With HSE06 hybrid DFT, we obtain for ThSnI6 in P-31c, No. 163 a theoretical energy band gap of 2.3 eV.
With HSE06 hybrid DFT, we obtain for CsBr4Cl in Pnma, No. 62 a theoretical energy band gap of 3.2 eV.
Calculations on Ti2O3(OH)2·2H2O in C2/m, No. 12 with HSE06 hybrid DFT yield a theoretical energy band gap of 4.4 eV.
With HSE06 hybrid DFT, we obtain for Na2Ca2NCl3 in R-3m, No. 166 a theoretical energy band gap of 3.4 eV.
With HSE06 hybrid DFT, we obtain for RbKTeO3 in P-3, No. 147 a theoretical energy band gap of 4.8 eV.
Calculations on AuI in Cmme with HSE06 hybrid DFT yield a theoretical energy band gap of 1.9 eV.
With r2SCAN meta-GGA, we obtain for Zr2Ag2Tl in I4/mmm a theoretical energy band gap of 0.0 eV.
With HSE06 hybrid DFT, we obtain for MgHgP2S6 in R3, No. 146 a theoretical energy band gap of 2.6 eV.